Simulation summary

- N vacancy near the Si$_3$N$_4$/polar-GaN interfaces, Si$_3$N$_4$/GaN interface #2 (N-polar, (000-1)), 1.4 Å on the amorphous Si$_3$N$_4$ side: TASK (remark: one site in one model; a metastable level in HSE06; the same calculation in HSE06 missed its lab check) +1/0 CTL relative to the GaN VBM 2.94 eV, 0/-1 CTL relative to the GaN VBM 1.74 eV